DFT results

[r²SCAN+rVV10] K2TeCl2F4 (space group I4/mmm): incompressibility = 20 GPa